[GGA-PBEsol] monoclinic Fe2Co3Ga (C2/m) (remark: doubtful: the cell and its end members may not have kept one structure): ΔE_mix vs. C2/m Co5Ga and C2/m Fe5Ga = -14.19 meV per atom